Compound, Symmetry, Case, Functional, Surface energy [J m⁻²]
MnPtI4, P42/mcm, (100) surface, r²SCAN+U+rVV10, 0.06